Within LAK ΔSCF on r2SCAN geometries, a Zn atom (with a share of the trapped electrons; neighbours O at 2.07, 2.12 and 2.15 Å; nearest metal Ga at 2.34 Å; 3.4 Å from the defect) at interstitial H (charge -1; as a hydroxyl; nearest metals Ga at 2.3 Å, Zn at 2.5 Å, Ga at 2.5 Å, Ga at 2.8 Å and Zn at 3.0 Å) in amorphous In-Ga-Zn-O (In:Ga:Zn = 1:1:2) (remark: not checked against measurements; a learned potential made the glass; metals trap two of the electrons, and in HSE06 such forms are almost never as stable as charge +1; includes a lasting rearrangement of the glass; without the cell's charged background, about 0.2 eV higher per unit of positive charge) is found to have a ΔE$_B$(Zn 2p) with respect to the pristine-film Zn average of 0.39 eV. Within PBEsol on HSE06 geometries, Mn on Ga's site next to interstitial F in wurtzite GaN (P63mc) (charge +1, spin 1, about Cs symmetry, nucleus: Ga with 4 N at 1.92 to 1.97 Å, 3.22 Å from the atom with the most spin, mean of 2 alike) (remark: may be spin-contaminated) is found to have a ⁶⁹Ga quadrupolar coupling constant C$_Q$ of 15.5 MHz and an atomic spin population (Voronoi partitioning) of 0.006 electrons. Within HSE06 on r2SCAN geometries, a Ga atom (bonded to 4 O at 1.76 to 1.91 Å) in a-Ga$_2$O$_3$ (defect-free, quenched sample 5) (remark: such values missed their lab check; a learned potential made the glass) is found to have a ⁷¹Ga C_Q of -25.8 MHz. an Au atom inserted into amorphous Ru$_{80}$P$_{20}$ (relaxed from the largest voids, mean over sites) was studied in r²SCAN (remark: a learned potential made the glass), where its Bader charge of Au at its equilibrium site equals -0.35 e, its Bader atomic volume of Au in the relaxed resting position equals 17.1 Å³, its magnetic moment of Au at rest (not at a saddle point) equals 0 Bohr magnetons and its shortest interatomic distance from Au after relaxation equals 2.50 Å.